1. Ag2B2S3Se (C2, No. 5), C2 site ordering, fraction of unlike pairs = 54%: optB88-vdW (remark: doubtful: it includes the strain energy of another functional's geometry) energy relative to the C2 ordering with 46% unlike pairs -0.104 meV per atom